Calculated properties

4H-silicon carbide, hydrogen interstitial (H_i), 4H polytype, charge state -1, C_3v symmetry
functional: PBEsol at r2SCAN's lattice
average distance between the defect H and its 4 neighbouring Si atoms in a supercell of 96 lattice sites sampled at a single k-point: 1.816 Å